Computed values

formula & method & remark & electron barrier [eV] & hole barrier [eV] \\
\hline
La(0001) (P6$_{3}$/mmc) contact on HfSiO$_{4}$(100) (I4$_{1}$/amd), fit 2 & r²SCAN+rVV10 with HSE06 band edges & this method failed a lab check: a barrier's change between two metals on one substrate & 1.72 & 5.57 \\